DFT-HSE06 predicts that RbCd2F5 (space group Immm) has a computed band-gap energy of 5.53 eV.
DFT-r2SCAN predicts that Pt5B2 (space group C2/c) has a Pt-5d N(EF) per eV per Pt atom of 0.30 and a B-2p N(EF) per eV per B atom of 0.16.
DFT-r2SCAN gives Hf2Ni3Sn2 (space group R3m) a resistivity × MFP, worst axis of 26.5 ×10⁻¹⁶ Ω m².
DFT-r2SCAN predicts that Ti2FePdPt2Al2 (space group P-4m2) has a maximum local spin magnetic moment μ_spin within a sphere of 2.24 μ_B.
DFT-r2SCAN predicts that Sr2YTaO6 (space group C2/m) has a conduction-band density-of-states effective mass of 1.1 m_0, a conduction band effective density of states Nc at 300 K of 2.7e+19 cm⁻³, an energy difference between the first and second conduction bands of 0.20 eV, a hole effective mass of 3.2 m_0, a density-of-states mass md* for holes of 8.6 m_0 and an effective DOS Nv (T = 300 K) of 6.3e+20 cm⁻³.
DFT-r2SCAN gives Zr2Ru5B4 (space group Pbam) an atomic volume of 11.9 Å³/atom.
DFT-r2SCAN gives ZrPd2Zn3 (space group P6/mmm) an interband contribution to ε2 at 3 eV of 10 and an interband contribution to ε2 at 5 eV of 6.4.
DFT-r2SCAN gives CaV2As2 (space group I4/mmm) a first-neighbor distance r(V–As) of 2.50 Å and a first-neighbor distance r(Ca–As) of 3.17 Å.
DFT-r2SCAN gives Y3Cu2In3 (space group P-62m) a first-neighbor distance r(Cu–In) of 2.90 Å and a first-neighbor distance r(Y–Cu) of 2.95 Å.
DFT-r2SCAN predicts that YZn4Ga3 (space group P4/mmm) has a mean ε2 over 800–2500 nm (interband only, no Drude term) of 31.
r2SCAN shifted to the HSE06 gap gives Tl2CaO4 (space group Cmcm) a computed absorption onset energy minus bandgap of 0.98 eV, a direct optical absorption onset E_onset at 10 μm⁻¹ of 2.80 eV, a direct absorption coefficient at 589 nm of 2.5 per μm and a limiting efficiency of a 0.5-micrometre-thick solar cell based on the direct absorption spectrum of 10.4 %.
DFT-r2SCAN gives LiCeAc2S5 (space group Cmc21) an atomic volume of 24.8 Å³/atom.